Calculated properties

With harmonic transition-state theory on RPBE//rev-vdW-DF2, we obtain for the reaction HI* → H* + I* on Ru(0001) precovered with 1.9 (EtCp) per nm² (1.59 nm² cell) (remark: any barrier to entering the layer is left out) a log10 of the reactive sticking probability at 300 °C, assuming no blocking by the layer of -7.4.

Calculations on the surface reaction SiH4_ads → SiH3_ads + H_ads on Ir(211) with 14.6 × 10¹⁴ cm⁻² of preadsorbed F (1.09 nm² cell) with harmonic transition-state theory on optB88-vdW//rev-vdW-DF2 (remark: the same calculation in rev-vdW-DF2 missed its lab check on clean surfaces' barriers; the layer has a lower arrangement that the search missed; counts from the reactant's rearranged layer; the top may be too high, as its layer is in a higher form than the reactant's; the barrier may be too low, as DFT didn't follow the whole path; any barrier to entering the layer is left out) yield a log10 of the reactive sticking probability at 300 °C, assuming no blocking by the layer of -4.6.

Calculations on HCOOH* → HCOO* + H* on Mo(110) precovered with 2.7 N(CH3)2/nm² (1.12 nm² cell) with harmonic transition-state theory on optB88-vdW//rev-vdW-DF2 (remark: the same calculation in rev-vdW-DF2 missed its lab check on clean surfaces' barriers; any barrier to entering the layer is left out) yield a log10 of the reactive sticking probability at 300 °C, assuming no blocking by the layer of 0.0.

Calculations on the reaction SiH3N(CH3)2* → N(CH3)2* + SiH3* on Co/Si-terminated CoSi(100) precovered with 8.5 Cl per nm² (1.17 nm² cell) with harmonic transition-state theory on RPBE//rev-vdW-DF2 (remark: the surface itself rearranges; the layer rearranges into a higher form than its reference, and a lower one may exist; a lower path, on which other bonds change too, may exist; only an estimate, as no saddle converged; may be too fast, as any rise to the separated fragments isn't counted) yield a log10 of the reactive sticking probability at 300 °C, assuming no blocking by the layer of -57.3.

With harmonic transition-state theory on RPBE//rev-vdW-DF2, we obtain for CH3OH(ad) → CH3O(ad) + H(ad) on EtCp/Rh(211) (EtCp precoverage 1.7 × 10¹⁴ cm⁻²) (1.78 nm² cell) (remark: any barrier to entering the layer is left out) a log10 of the reactive sticking probability at 300 °C, assuming no blocking by the layer of -8.1.

Calculations on NiCl2* dissociation to NiCl* and Cl* on the Al/Ni-terminated NiAl(110) surface at a preadsorbed CH3 coverage of 7.5 nm⁻² (0.94 nm² cell) with harmonic transition-state theory on optB88-vdW//rev-vdW-DF2 (remark: the same calculation in rev-vdW-DF2 missed its lab check on clean surfaces' barriers; the layer has a lower arrangement that the search missed; the saddle has no imaginary mode on a rigid slab; the layer rearranges into a higher form than its reference, and a lower one may exist; the barrier may be too low, as DFT didn't follow the whole path) yield a log10 of the reactive sticking probability at 300 °C, assuming no blocking by the layer of 0.0.